Calculated properties

With PBE, we obtain for spinel MnO2 a calculated density of 4.36 g/cc and a cohesive energy of the solid of 5.01 eV per atom. In the lab, MnO2 (phase not stated) shows a cohesive energy of 1299.1 kJ/mol (298 K). In the lab, MnO2 (rutile, P42/mnm) shows a density of 5.026 g/cm³.
With r²SCAN, we obtain for Ca2GdRuO6 [C2/m, monoclinic] a volume of 13.2 Å³ per atom.
Calculations on SmBiS [P4/nmm, tetragonal] with PBEsol yield a ΔE(f → empty bands) in the Hubbard-I limit of 6.1 eV.
With PBE, we obtain for SrMo2P2 [I4/mmm, tetragonal] a net magnetic moment μ of 0.00 μB/atom.